Calculated properties

r2SCAN meta-GGA predicts that LiW15 in R-3m (far pair) has an average DOS within approximately ±0.4 eV of the Fermi level of 0.442 states/eV per atom.
GGA-PBEsol predicts that Sr4Zn in Pm-3m has an average DOS within approximately ±0.4 eV of the Fermi level of 1.325 states/eV per atom.
r2SCAN meta-GGA gives a neutral iodine-site vacancy (V_I) (4-fold site) in BiBa4I5 in No. 71 (simulation box of 30 atoms) a mean outward NN displacement Δr around the defect of -0.016 Å and a maximum host-atom displacement of 0.035 Å.
vdW-DF2 gives Ru4Fe2Ti3Si3 in No. 44 an isotropic aggregate V_S of 3.757 km/s and a Debye temperature derived from elastic moduli of 521.1 K.
DFT-LDA predicts that Cu3CaSi3GeO12 in No. 148 (remark: doubtful) has a directionally averaged hole effective mass (harmonic mean) of 7.566 m₀.
PET-OMat-S (machine-learned potential) predicts that germanium on the tin site (Ge_Sn) (site 1 of 3) in ordered SnS1.6Se0.4 in No. 164 (1 of 15 replaced) (remark: doubtful: it includes the strain energy of another functional's geometry) has a substitution energy of 0.8 eV.
LDA+U gives the (100) CoLaN3 surface in No. 2 (16.2 Å slab) (remark: doubtful: it includes the strain energy of another functional's geometry) a surface formation energy of 0.8 J m-2.
SCAN+rVV10 predicts that Hf substituting for Cr in C11b Cr2Al in I4/mmm (1 in 18) (remark: doubtful: it includes the strain energy of another functional's geometry) has a substitution energy of 1.2 eV.
r2SCAN+SOC predicts that a neutral carbon-site vacancy (V_C) (site 2 of 2) in Nb2CN in No. 156 (32 atoms per supercell, pure elements as reference) has a formation energy E_f of 1.3 eV.
r2SCAN meta-GGA predicts that RuWV in No. 129 has a volume of 14 Å^3/atom.
DFT-LDA predicts that Rb2TcCl2I4 in C2/m has an average DOS within approximately ±0.2 eV of the Fermi level of 1.367 states/eV per atom.
GGA-PBEsol predicts that a neutral hafnium-on-aluminum antisite defect (Hf_Al) in AlHf3N2 in No. 194 (48 atoms per supercell, pure elements as reference) has a formation energy E_f of 0.7 eV.
r2SCAN+rVV10 gives molybdenum tetrachloride in No. 12 a G_Hill of 11.50 GPa, an aggregate Young's modulus Y (VRH) of 29.45 GPa and a ν (Hill average) of 0.280.
r2SCAN meta-GGA gives L12 Pd3Sn in Pm-3m a calculated energy gap between occupied and unoccupied states of 0.000 eV.
GGA-PBEsol gives Zn5MgGeO8 in No. 71 a directionally averaged hole effective mass (harmonic mean) of 0.834 m₀, a G_Hill of 67.18 GPa, an aggregate Young's modulus Y (VRH) of 177.0 GPa, a highest phonon frequency at q = 0 for the cell used in the calculation of 584.1 1/cm, a ΔE_mix vs. Fm-3m Mg6GeO8 and Fm-3m Zn6GeO8 of -1.576 meV/atom and a ν (Hill average) of 0.317.
HSE12s gives the (110) surface of TiVCrMn in P4mm (4.1 Å film) (remark: doubtful: it includes the strain energy of another functional's geometry) a surface formation energy of 3.0 J m-2.
PET-OMat-S (machine-learned potential) predicts that RuK2Br6 in No. 12 has a formation enthalpy of -1.1 eV per atom.
HSE06 hybrid DFT gives a (110) slab of MnTaTi (thickness of about 11 Å, with substitution of the outermost Mn by Hf) a calculated energy gap of 0.0 eV.
HSE06 hybrid DFT predicts that the (110) AlRh2Sc3 surface in No. 123 (4.6 Å slab) has a WF of 3.7 eV.
r2SCAN meta-GGA predicts that gallium on the silicon site (Ga_Si) in cubic barium disilicide (doped with 12.5% gallium) (remark: doubtful) has an average bond length at the dopant site (3 nearest neighbors) of 2.518 Å.
SevenNet-l3i5 (machine-learned potential) predicts that gold on the silver site (Au_Ag) in Cu2Ag in No. 227 (1 of 8 replaced) has a substitution energy of -0.2 eV.
HISS gives V2OF4 in No. 15 a calculated energy gap of 4.0 eV.
r2SCAN+rVV10 predicts that a neutral phosphorus-on-arsenic antisite defect (P_As) in AlB2PAs2 in No. 44 (30 atoms per supercell, pure elements as reference) (remark: doubtful: it includes the strain energy of another functional's geometry) has a formation energy E_f of -0.4 eV.
r2SCAN meta-GGA gives Cu substituting for Au (next to 4 Au, 6 Pd and 2 Sc) in Sc2Pd5Au5 in C2/m (1 in 15) an average DOS within approximately ±0.4 eV of the Fermi level of 0.302 states/eV per atom.